DFT results

Calculations on Ta2Nb3Te10 (P-3m1) with r2SCAN+D4 yield a net magnetic moment μ of 0.06 μ_B/atom. Calculations on MnSnO2(OH)2 (Fdd2) with r2SCAN+rVV10 yield a net magnetic moment μ of 0.00 μ_B/atom. Calculations on Ni2AuAl (P4/mmm) with r²SCAN yield a net magnetic moment μ of 0.00 μ_B/atom. With r²SCAN, we obtain for Sn (Cmce) a net magnetic moment μ of 0.00 μ_B/atom. With r2SCAN+rVV10, we obtain for Cs5AuP2 (R-3m) a net magnetic moment μ of 0.00 μ_B/atom. With r²SCAN, we obtain for BaP2N4 (Imm2) a net magnetic moment μ of 0.00 μ_B/atom. With GGA-PBE, we obtain for double half-Heusler Ti2FeNiSb2 a net magnetic moment μ of 0.00 μ_B/atom. With r²SCAN, we obtain for Mn2CoNiGe2 (P-6m2) a net magnetic moment μ of 0.00 μ_B/atom.